DFT results

formula & symmetry & system & theory & ε(0) & experimental value \\
\hline
Na3Cl2Br & I4/mmm & +2% biaxial strain in the (110) plane & GGA-PBEsol & 7.1 & - \\
F1 Hf1 N1 & F4̄3m & -3.6% uniaxial strain along [111], other dimensions held & GGA-PBEsol & 25.5 & - \\
Ge1 N4 Si2 & Imma & +3.38% shear strain between [010] and [001] & GGA-PBEsol & 14.1 & - \\
scheelite-type ZrSiO₄ & - & - & GGA-PBEsol & 15.7 & ZrSiO4 (phase not stated): static permittivity = 12.6 (at 1 MHz) \\